Computed values

With RPBE, we obtain for Al_4 on θ-TaN(0001) terminated by 1 ML NH at the next N sites (unreacted with the surface) (remark: the same calculation in r2SCAN+rVV10 missed its lab check; rests on an intact structure that is metastable against reacting with the surface; an idealized termination) an energy of the heaped or upright form less the flat-lying form of -1.34 eV.
Calculations on gaseous Re(NH2) (name: amidorhenium) with ωB97M-V//ωB97X-D3(BJ) yield a Re 6s AO contribution to the ionized MO (vertical ionization) of 76 %, a Re 5d AO contribution to the ionized MO (vertical ionization) of 22 % and a √⟨r²⟩ of the orbital emptied upon vertical ionization of 1.8 angstrom.